Simulation summary

According to DFT-r2SCAN, La,F-codoped polar orthorhombic HfO2 (Pca2₁) with La on 3.12% of cation sites and F on 1.56% of anion sites (fully relaxed, one Hf31LaO63F special quasirandom structure (SQS), single-domain, x_1 along the long axis and x_3 along P, with P referenced to fluorite) (remark: not checked against measurements) has a stiffness coefficient C44 of 93 GPa, a stiffness coefficient C55 of 89 GPa and a stiffness coefficient C66 of 130 GPa.
At the DFT-PBEsol level, tetragonal P42/nmc Hf0.5Zr0.5O2 with Gd substituting 12.5% of the cation sites and charge-compensating vacancies on 3.12% of the O sites (lattice-matched to the polar phase's (001) plane under 0% biaxial strain, own minimum-energy orientation, cation disorder from a single Hf14Zr14Gd4O62 SQS) (remark: the same calculation in r2SCAN+rVV10 missed its lab check; the tetragonal cell is distorted, and is tetragonal only on average) shows a tr(ε^S)/3 (static, relative) of 32.2, a clamped out-of-plane static dielectric constant with the c axis lying in the film plane of 32.1, a lowest principal static dielectric constant at constant strain of 28.5, a middle eigenvalue of the static dielectric tensor at fixed strain of 31.9 and a maximum principal value of the clamped static dielectric tensor (constant strain) of 36.3.
At the HSE06 on r²SCAN geometries level, a Ga atom (bonded to 4 O at 1.83 to 1.85 Å) in underdense amorphous InGaZnO4 of density 4.75 g/cm³ (pristine, quenched model 2) (remark: such values missed their lab check; a learned potential made the glass) shows a C_Q(⁷¹Ga) of -11.8 MHz.
According to r²SCAN-D4/SMD//B3LYP-D4, attack by H2O2, with retention of its O–O bond, that ruptures the Si–O bond of a Si(OSiH3)2F-OSiH3 cluster representing SiO2 in aqueous medium (1 M etchant, 3 more waters treated explicitly, associative channel) (remark: this method missed its lab check; in ωB97M-V/SMD it lies below a neighboring minimum, so is no barrier from that side) has a ΔG_TS1 referenced to the separate reactants (Si–O bond making and H transfer, T = 25 °C) of 44.0 kJ/mol.
At the transition-state theory on r²SCAN+rVV10 level, a single Ru adatom on Ru(0001) with the in-plane lattice compressed by 1.5% in both directions (remark: not checked against measurements; functionals disagree on its spin) shows a single-path hopping rate in the most favourable direction at 25 °C of 1.8e+06 s⁻¹, a single-path hopping rate in the most favourable direction at 100 °C of 3.1e+07 s⁻¹, a single-path hopping rate in the most favourable direction at 250 °C of 8.1e+08 s⁻¹ and a single-path hopping rate in the most favourable direction at 400 °C of 4.9e+09 s⁻¹.
According to HSE06 on r²SCAN geometries, an O atom (bonded to 2 Ga and 1 Zn at 1.83 to 1.94 Å) in amorphous InGaZnO_x (In/Ga/Zn molar ratio 1/3/2) (pristine, quenched model 1) (remark: such values missed their lab check; a learned potential made the glass) has an electric quadrupole coupling constant C_Q of the O-17 nucleus of 5.56 MHz.
According to DFT-HSE06, substitutional Cu on the Ti site in anatase TiO2 (I41/amd, tetragonal) (charge -1, spin 1, about D2d symmetry, nucleus: Ti with 6 O at 1.90 to 2.01 Å, 3.01 Å from the atom with the most spin, mean of 4 alike) (remark: not checked against measurements) has a nuclear quadrupole coupling constant CQ of ⁴⁷Ti of -6.77 MHz and a η of 0.11.
At the r²SCAN+rVV10 level, an antiparallel bilayer of PtSe2 on SnS2 in AbC BaC stacking (sites lettered from the bottom, anions in capitals, strained to a common lattice) (remark: not checked against measurements) shows a valence band maximum with respect to the top-side vacuum level, at 0.10 of the Γ→K distance of -5.935 eV, a proportion of the valence-band-edge state localised in layer 1 from the bottom of 0.00 %, a proportion of the valence-band-edge state localised in layer 2 from the bottom of 100 %, a M-valley conduction band edge Ec relative to the vacuum level on the upper side of -5.359 eV, a share of the CBM partial charge density in layer 1 from the bottom of 98 % and a share of the CBM partial charge density in layer 2 from the bottom of 2 %.
According to r²SCAN with HSE06 band edges + a hydrogenic model with r²SCAN's band mass, Cu at an interstitial site in B-Nb2O5 (C2/c, monoclinic) (remark: a lower state may be missing; less sure for a partly filled d or f shell; the host's gap is unsure) has a trap level Et − Ev (+1/0) of 4.04 eV and a trap depth Ec − Et (+1/0) of 0.02 eV.
According to DFT-r2SCAN, V solute atom at an Ta lattice site, coherent TB on (112), in Ta (Im-3m, cubic) (with an in-plane translation away from the ideal structure) has a m_V at the fault-plane nearest site of 1.32 Bohr magnetons and a magnetic moment of V far from the fault of 1.46 Bohr magnetons.
According to DFT-r2SCAN, palladium–aluminum divacancy in Pd2Al3 (P-3m1, trigonal) (remark: not checked against measurements; a lower path may exist) has a migration volume along c of -8.4 Å3 and a modulus of the saddle-point imaginary phonon frequency for c-axis migration of 0.6 THz.
At the r²SCAN+rVV10 level, the reaction Zr* + 4 F* + CH3CN(g) → Zr vacancy + ZrF4(CH3CN)(g) at a top Zr atom (originally bonded to 6 F) on (100)-oriented β-ZrF4 surface (periodic surface cell, 1.54 nm² in area) (remark: not checked against measurements) shows a ΔE_rxn per atom removed (overall reaction) of 2.64 eV.
At the transition-state theory on rev-vdW-DF2//r²SCAN+rVV10 level, the reaction O-[C4H12NSi]* + MoOCl4 → O-MoCl4(O[C4H12NSi])* at a full inhibitor layer of bis(dimethylamino)dimethylsilane (bound by SiMe2(NMe2)2 + H* → SiC4H12N* + C2H7N; 2.1 per nm²) on amorphous SiO2 with 4.1 OH per nm² (1.45 nm² cell, gas at 10 Pa) (remark: not checked against measurements; its electronic state is in doubt; one patch of a glass that a learned potential made; the adsorbed precursor is ionized, so this holds only at about one per cell; the product can fall back, so it assumes a further step that takes 1 s; the slab has a lower form; with estimated vibrations) shows a log10 of net reaction events per site per second at 250 °C, disregarding competing reactions of -15.6, a log10 of net reaction events per site per second at 400 °C, disregarding competing reactions of -14.5 and a log10 of net reaction events per site per second at 550 °C, disregarding competing reactions of -14.4.
According to DFT-PBEsol, the band of the scissor of NH2 bonded to Mo (one mode per cell) at the reacting site after the step N-MoF5* + NH3 → N-MoF4(NH2)* + HF (earlier: MoF6 binds at N-H and loses F as HF; one surface proton had also moved) on β-Si3N4(0001) with 6.0 NH2 and 6.0 NH per nm² (1.5 nm² cell) (remark: not checked against measurements; the product may have lower forms; rough, from few k-points) has an infrared band strength per cell, summed over the two in-plane axes of 11 km/mol.
At the DFT (LDA) level, wurtzite-type Al0.67Sc0.33N with magnesium substituted on 4.17% and hafnium on 4.17% of the cation sites (σ = 0, single SQS configuration, Al28Sc16Hf2Mg2N48) (remark: the same calculation in r2SCAN+rVV10 missed its lab check) shows a thickness coupling coefficient kt² of 33.2 %.
According to optB86b-vdW on r²SCAN geometries, Li diffusion by exchange with a vacancy in Cu (Fm-3m, cubic) (Cu-site substitutional–vacancy pair, vacancy also on the Cu site) (remark: not checked against measurements) has an Em (3D) of 0.70 eV, an energy of the highest solute–vacancy exchange transition state above the lowest-energy solute–vacancy pair of 0.29 eV and an impurity–vacancy binding energy (positive if attractive) of 0.03 eV.
At the PBEsol ΔSCF on r²SCAN+rVV10 geometries level, a surface Hf atom (bonded to 6 O, and to Cl of the adsorbate; 1.6 Å below the adsorbate-free surface's top heavy atom; one of 2 alike) beside the adsorbed product of the step O-H* + TaCl5 → O-TaCl4* + HCl on OH-terminated m-HfO2(-111) (terminal OH: 2.3 nm⁻², bridging OH: 2.3 nm⁻²) (adsorbed at an areal density of 0.76/nm²) (remark: its lab check passed, but had no case like this; its calibration, in a metal, may not carry over; the product may have lower forms; less sure for a transition metal in a compound) shows a Hf 4f7/2 binding energy (referenced to the vacuum level of the adsorbate-free surface, calibrated to one measured line) of 21.18 eV.
At the rev-vdW-DF2 level, an ordered monolayer of the phosphonic acid C12H27O3P (R-PO(OH)2 → RPO3* + H2, R = dodecyl) on bare Au(111) (3.43 molecules per nm², 1 per cell) (remark: without the herringbone reconstruction) shows a number of tail bonds in the gauche conformation of 0 per cell, an average number of molecule–surface bonds of 3 per molecule and an average O(molecule)–Au(surface) bond distance of 2.17 angstrom.
According to RPBE//rev-vdW-DF2, F loss from SiH3F* to give SiH3* and F* on the Si-terminated (10-11) facet of hexagonal-phase MoSi2 (remark: the reactant is unbound in this method, so this means little) has an ETS − EIS, with the adsorbed reactant as initial state of 0.98 eV.
At the r²SCAN+SOC + Boltzmann transport with a constant mean free path level, CoIn3 (P42/mnm, tetragonal) (DFT-r2SCAN optimised crystal structure) (remark: not checked against measurements) shows an orbital MR (B ⊥ I, Bλ = 100 T nm, three-axis average) of 2.7 %, an orbital MR (B ⊥ I, Bλ = 1000 T nm, three-axis average) of 85 %, an orbital contribution to the longitudinal magnetoresistance at Bλ = 100 T nm, averaged over x, y and z of 1.8 % and an orbital contribution to the longitudinal magnetoresistance at Bλ = 1000 T nm, averaged over x, y and z of 38 %.
According to harmonic transition-state theory on rev-vdW-DF2, the reaction AlH(iPr-amd)* → Al(iPr-amd)* + H* on Al/Ni-terminated NiAl(110) (iPr-amd: N,N'-diisopropylacetamidinate) (remark: this method missed its lab check on barriers) has a decadic logarithm of the forward rate coefficient in s⁻¹ at 200 °C of 12.1, a decadic logarithm of the forward rate coefficient in s⁻¹ at 300 °C of 12.3, a decadic logarithm of the forward rate coefficient in s⁻¹ at 400 °C of 12.4 and a log10 of the reverse reaction rate per site in s⁻¹ at unit coverages and 300 °C of 11.4.
At the ωB97M-V//ωB97X-D3(BJ) level, the gas-phase dissociation nacnac → CH3NCCHC(CH3)NCH3 + CH3 (parent molecule: the neutral radical of the N,N'-dimethyl-2,4-pentanediiminato ligand) (remark: not checked against measurements) shows a bond dissociation energy at 0 K of 1.72 eV.
At the PBE0-D3(BJ) on r²SCAN+rVV10 geometries level, the reaction Ta-O + HF → Ta-F + H-O of one molecule with one Ta-O bond in Ta2O5 with an amorphous structure (for one 2.01 Å Ta–O bond chosen for its low-energy transition state, attacked Ta coordinated by 5 O, leaving O by 3 Ta, Ta–O–Ta angles 100° and 141° to that bond) (remark: not checked against measurements; a learned potential made the glass; the search is unsure in glasses with a metal) shows an encounter complex energy relative to the infinitely separated molecule and glass of -0.49 eV.
At the harmonic transition-state theory on r²SCAN+rVV10//rev-vdW-DF2 level, SiIOC(CH3)(CHC(CH3)(O))* → acac* + SiI* on the Ru/Si-terminated (110) surface of CsCl-type RuSi (acac: acetylacetonate) (remark: the same calculation in rev-vdW-DF2 missed its lab check on barriers) shows a decadic logarithm of the forward rate coefficient in s⁻¹ at 200 °C of 3.9, a decadic logarithm of the forward rate coefficient in s⁻¹ at 300 °C of 5.3, a decadic logarithm of the forward rate coefficient in s⁻¹ at 400 °C of 6.2 and a log10 of the reverse reaction rate per site in s⁻¹ at unit coverages and 300 °C of 10.8.